First-principles data

Ba3 Pb2 S6 Sn1 (C2)
functional: SCAN
remark: doubtful: it includes the strain energy of another functional's geometry
ΔE_mix vs. C2/m Ba5SnS6 and C2/m Pb5SnS6: 0.979 meV atom⁻¹

La3CuSnSe7 (P63), -1.2% biaxial strain in the (0001) plane
functional: MACE-MPA-0 (machine-learned potential)
E_strained − E_unstrained: 1.124 meV atom⁻¹
average in-plane stress (tensile positive): -0.513 GPa

Cu1 Ga1 Rh1 Ti1 (F-43m)
functional: PET-OMAD-S (machine-learned potential)
remark: without LO-TO splitting
top zone-centre optical mode: 238 1/cm

aluminum orthoniobate (P2/c)
functional: ωB97X
theoretical band-gap energy: 9.92 eV

As2 Cu2 Ga4 S3 Se1 (C2)
functional: r2SCAN+D3(BJ)
m_e*: 0.10 m_e

Co1 Ni1 Pt4 (P4/mmm), +2.25% uniaxial strain along [100]
functional: MACE-MPA-0 (machine-learned potential)
E_strained − E_unstrained: 5.081 meV atom⁻¹
uniaxial stress (tension positive): 4.710 GPa

Cu1 V1 (P4/nmm), at 16 GPa
functional: r²SCAN
mean density of states in a window of roughly ±0.2 eV centred on E_F: 1.068 states/eV per atom
average Fermi velocity: 2.541 10⁵ m/s

nickel digermanide (Pnnm)
functional: r²SCAN
mean density of states in a window of roughly ±0.4 eV centred on E_F: 0.365 states/eV per atom
largest normal-mode wavenumber at the simulation cell's Brillouin-zone center: 271.9 1/cm